Calculated properties

Calculations on the ligand transfer F* + BCl3 → Cl* + BFCl2, which hands Cl to a top Mg atom (originally bonded to 5 F; already with 1 Cl in place of as many F) on MgF2(110) (1.58 nm² cell) with r2SCAN+rVV10 yield a Bader charge of the reacting F at the TS of -0.89 e, a Bader charge of the reacting B at the TS of 2.22 e and a Bader charge of the reacting Cl at the TS of -0.77 e.

Calculations on the ligand transfer F* + CH3OH → OCH3* + HF, which hands OCH3 to a top Zn atom (originally bonded to 4 F and 1 O) on fluorinated (10-10)-oriented wurtzite ZnO, fluorine areal density 11.9×10¹⁴ cm⁻² (surface area of 1.34 nm² per cell) with r2SCAN+rVV10 (remark: the surface is metastable, as it has a lower form) yield a Bader charge of the reacting F at the TS of -0.75 e, a Bader charge of the reacting H at the TS of 0.73 e and a Bader charge of the reacting O at the TS of -1.17 e.

With r2SCAN+rVV10, we obtain for the ligand transfer F* + AlH(CH3)2 → H* + AlF(CH3)2, which hands H to a top Al atom (originally bonded to 5 F) on five-coordinate site of α-AlF₃(01-12) (surface area of 1.92 nm² per cell) (remark: the saddle may be that of another motion) a Bader charge of the reacting F at the TS of -0.87 e and a Bader charge of the reacting H at the TS of -0.77 e.